* hexagonal TiCuAl (P-6m2), neutral Cu on the Al site, supercell size: 36 atoms: HISS density of states N(E) averaged over approximately EF ± 0.4 eV 0.534 states/eV per atom
* WPt2Ni2 (C2/m), neutral Ni vacancy, 30-atom cell: HSEsol density of states N(E) averaged over approximately EF ± 0.4 eV 0.502 states/eV per atom
* tetragonal IrRh2Al3 (P4/mmm), (110) surface, slab thickness = 8.4 Å: r2SCAN+SOC (remark: doubtful: it includes the strain energy of another functional's geometry) E_surf 2.07 J/m^2
* tetragonal Mg4RhCu3 (P4/mmm), neutral Rh on the Cu site (site 1 of 3), pure-element reservoirs, 32-atom supercell: vdW-DF2 (remark: doubtful: it includes the strain energy of another functional's geometry) ΔEf -1.11 eV
* tetragonal TiRuRhZn (P4mm): hybrid DFT (HSE06) (remark: doubtful: it includes the strain energy of another functional's geometry) formation energy per atom -0.77 eV/atom
* WB (C2/c): N12 density of states N(E) averaged over approximately EF ± 0.4 eV 0.388 states/eV per atom
* orthorhombic Ta2Mo4RuIr (Pmmm): DFT (r2SCAN) ρ 13.62 g/cm³, average nearest-neighbor distance ⟨dNN⟩ 2.576 Å, unit-cell edge length a 4.995 Å, b-axis length 4.996 Å, unit-cell edge length c 5.076 Å, mean interatomic distance between tantalum and its 14 nearest neighbouring atoms 2.915 Å
* CrGaSe3 (P21/m), sheet, 2 layers: rVV10 conduction band minimum below the vacuum level 4.98 eV
* Mg2Zn3Al (R-3m), neutral Al-on-Zn antisite, 24-atom cell: DFT-PBEsol density of states N(E) averaged over approximately EF ± 0.4 eV 0.343 states/eV per atom
* Cd4Zn2Se5Te (P3m1), neutral Zn-on-Cd antisite (site 3 of 4), 36-atom cell, from the pure elements: hybrid DFT (HSE06) ΔEf -0.30 eV
* tetragonal SrCa2Ga2 (P4/mbm), substitutional La impurity at the Sr site, 1 out of 6: WC density of states N(E) averaged over approximately EF ± 0.4 eV 0.810 states/eV per atom
* trigonal InGaAl4P6 (P3m1), neutral P vacancy defect (site 6 of 6), supercell size: 36 atoms: DFT (r2SCAN) largest single-site spin moment (m_max) 0.101 μ_B
* tetragonal TaPd (P4/nmm), substitutional Pb impurity at the Ta site, 1 out of 16: hybrid DFT (HSE06) density of states N(E) averaged over approximately EF ± 0.4 eV 0.366 states/eV per atom
* half-Heusler TiNiGe (F-43m): GW (G0W0@r2SCAN) computed smallest direct gap 1.938 eV
* rhombohedral K3CuC4N4 (R3c), neutral N on the C site (3-fold site), supercell size: 24 atoms: hybrid DFT (HSE06) average outward displacement of the defect's nearest neighbors -0.071 Å, maximum displacement of a host atom from its unrelaxed position 0.195 Å
* CrB-type NbB (Cmcm), (100) surface, 8.2 Å film: r2SCAN+D3(BJ)-ATM E_surf 4.33 J/m^2
* antiperovskite Fe3PtN: DFT-PBEsol magnetization M 1.58 Bohr magnetons per atom [observed: saturation moment per atom 1.58 μB (fcc)]
* monoclinic PbCd2Se3 (C2/c), neutral Se vacancy defect (site 2 of 2), pure-element reservoirs, 36-atom supercell: DFT (r2SCAN) (remark: doubtful) ΔEf 2.56 eV
* AuGa (P63/mmc), (11-20) surface, 3.8 Å film: hybrid DFT (HSE06) computed electronic band gap 0.00 eV [observed: bulk AuGa (B31, Pnma): band gap 0 eV (a metal, no gap)]
* monoclinic Ir4Si5 (P2_1/m), substitutional Cd impurity at the Ir site (next to 3 Ir and 7 Si), 1 out of 16: r2SCAN+SOC density of states N(E) averaged over approximately EF ± 0.4 eV 0.159 states/eV per atom
* WMo3S6Se2 (Imm2), neutral S vacancy (site 2 of 3), 24-atom cell, from the pure elements: DFT (r2SCAN) (remark: doubtful: it includes the strain energy of another functional's geometry) ΔEf 3.08 eV
* γ-H4NI: PET-MAD-S 1.6+D3(BJ) (machine-learned potential) G_VRH 7.41 GPa, polycrystalline Young's modulus (Hill) 19.04 GPa, elastic constant C11 27.87 GPa, elastic constant C12 4.47 GPa, elastic constant C13 12.42 GPa, elastic constant C33 18.35 GPa
* rhombohedral K2FeRuS6 (R3m): MS2 (remark: doubtful: it includes the strain energy of another functional's geometry) mixing energy relative to KRuS3 and KFeS3 in the R-3m structure -1.988 meV/atom
* langasite-type Sr3Fe3Si2NbO14, substitutional Sb impurity at the Si site, 1 out of 6: hybrid DFT (HSE06) (remark: not the ground state) substitutional energy 7.03 eV